Within r2SCAN+rVV10, an F atom (bonded to Zr; accepting an H bond from O; one of 3 alike) of intact adsorbed ZrF4 on hydroxylated α-Al2O3(0001), with 15.3 bridging OH per nm² (coverage 0.73 per nm²) is found to have a r(F-Zr) of 1.97 Å, a H···A hydrogen-bond length (accepted from O) of 1.77 Å and a height along the surface normal, measured from the adsorbate-free slab's topmost heavy atom of 2.1 Å.

IrF6 on Ir(111) with 5.8 preadsorbed F atoms per nm² (1.03 nm² surface supercell) was studied in rev-vdW-DF2, where its Bader charge on the adsorbate (net) equals -0.82 e, its work function change upon adsorption, ΔΦ equals 0.67 eV and its highest-frequency harmonic mode of the adsorbate equals 662 cm⁻¹.

The reaction HexSH → C6H13S* + H* (by S-H scission; HexSH = hexanethiol) on bare Cu(111) (0.88 nm² cell) was studied in rev-vdW-DF2//r2SCAN+rVV10 (remark: not checked against measurements), where its E(adsorbed products) − E(separated reactants), with the surface annealed equals -1.62 eV.

the splitting of surface-bound Si2Cl6 into 2 surface-bound SiCl3 fragments on silicon-terminated CoSi2(111) was studied in harmonic transition-state theory on optB88-vdW//rev-vdW-DF2 (remark: the same calculation in rev-vdW-DF2 missed its lab check on barriers; only an estimate, as no saddle converged), where its log10 of the forward rate constant in s⁻¹ at 200 °C equals -3.9, its log10 of the forward rate constant in s⁻¹ at 300 °C equals -1.0, its log10 of the forward rate constant in s⁻¹ at 400 °C equals 1.1, its log₁₀(k_−1/s⁻¹), reverse step, per site with θ = 1 for each reacting adsorbate, T = 300 °C equals -14.2 and its log10 of the fraction of gas-phase collisions with the surface that lead to reaction at 300 °C equals -12.7.

Within optB86b-vdW on r2SCAN geometries, Au on Si's site in WSi2 [I4/mmm] (rich limits set by the pure elements or spontaneous vacancies, ignoring other compounds) (remark: not checked against measurements; may not be converged with the cell's size) is found to have an E_sol(Au), W-rich, μ_Au = E_bulk(Au) of 1.92 eV and an E_sol(Au), Si-rich, μ_Au = E_bulk(Au) of 2.38 eV.

a twinned bicrystal of MnP-type NiSi with hydrogen in the interstices of its (111) twin boundary (with 0.88 solute atoms per square nanometre) was studied in DFT (r2SCAN) (remark: not checked against measurements), where its ΔE_seg, most stable site, referenced to the like site in bulk NiSi (negative for binding) equals -0.81 eV.

One He atom in densified a-SiO2 was studied in transition-state theory on r2SCAN+rVV10 (remark: not checked against measurements; the glass is a bond-switching model; uncertain by an order of magnitude or more; a real film may be far more permeable), where its log10 of the permeation coefficient in mol/(m·s·Pa) (low-pressure limit, 25 °C, median of 5 cells) equals -22.0, its log10 of the permeation coefficient in mol/(m·s·Pa) (low-pressure limit, 200 °C, median of 5 cells) equals -18.8, its log10 of the permeation coefficient in mol/(m·s·Pa) (low-pressure limit, 400 °C, median of 5 cells) equals -17.1 and its log10 of the permeation coefficient in mol/(m·s·Pa) (low-pressure limit, 900 °C, median of 5 cells) equals -15.4.

A C atom (in C6H15NSi; bonded to 3 H and C; one of 3 alike) of reacted SiH3(NiPr2) (split into C6H16NSi (on W) and H (on W)) on bare W(110) (coverage 0.88 per nm²) was studied in r2SCAN on r2SCAN+rVV10 geometries (remark: other products may be lower; the hole is probably overscreened in this small cell; a charge-transfer final state, so the main line may lie higher), where its Bader charge of C with the core hole (hole charge included) equals -1.09 e and its adsorbate Bader electron gain in the core-hole state (overstates charge transfer) equals 0.56.

the gas-phase dissociative electron attachment e⁻ + LaH(NHMe)2 → La(NHMe)2⁻ + H was studied in CCSD(T)//ωB97X-D3(BJ) (remark: not checked against measurements), where its Eth (thermochemical, 0 K) equals 2.06 eV.

The initial uptake of MoO2Cl2 after the inhibitor butanal (100 Pa; a full layer wherever it stays) on Mo(110) (bare) vs. AlN(0001) (top Al atoms: 75% NH2, 25% NH3) (precursor pressure at the surface 10 Pa) was studied in transition-state theory on optB88-vdW//r2SCAN+rVV10 (no better than guessing on published processes) (remark: r2SCAN+rVV10 missed its lab check on sticking probabilities; first steps on ideal surfaces, not a film's selectivity; the limits are for a further step that takes 1 s or no time; this approach missed its lab check on selectivity; uptake on AlN is rough; uptake on Mo(110) is rough), where its log10 uptake-rate ratio, Mo(110) over AlN, at 250 °C (lower bound) equals -8.5, its log10 uptake-rate ratio, Mo(110) over AlN, at 400 °C (lower bound) equals -6.6, its log10 uptake-rate ratio, Mo(110) over AlN, at 550 °C (lower bound) equals -7.2, its upper end of the range of log10(rate on Mo(110) / rate on AlN) for uptake at 250 °C equals -5.6, its upper end of the range of log10(rate on Mo(110) / rate on AlN) for uptake at 400 °C equals -4.3 and its upper end of the range of log10(rate on Mo(110) / rate on AlN) for uptake at 550 °C equals -3.2.

Within r2SCAN+rVV10, the reaction Si-O + H2 → Si-H + H-O of one molecule with one Si-O bond in Si30C10O55H30 model of organosilicate glass (SiCOH) with a methyl-to-silicon ratio of 1:3 (transition state for one 1.63 Å Si–O bond chosen for a low TS energy, attacked Si bonded to 4 O, leaving O bonded to 2 Si with a bond angle of 126°) (remark: the glass is a bond-switching model) is found to have an imaginary normal-mode frequency with the remainder of the glass matrix immobilized of 1085 cm⁻¹, a Si–O distance (attacked atom to leaving atom) of 1.92 Å, a d(Si–H) between the attacked atom and the attacking atom from the molecule of 1.67 Å, a H···H distance (attacking atom of the molecule to transferred atom) of 1.00 Å and a distance between the leaving O and the transferred H of 1.24 Å.

A Si atom (bonded to 2 N and 2 C) of intact adsorbed SiMe2(NMe2)2 on hydroxylated monoclinic ZrO2(-111), with 4.5 bridging OH per nm² (coverage 0.75 per nm²) was studied in PBEsol ΔSCF on r2SCAN+rVV10 geometries (remark: its lab check passed, but had no case like this; a bond of the surface opens), where its Si 2p3/2 BE (vs. E_vac of the adsorbate-free surface, one-point calibration to experiment) equals 106.20 eV.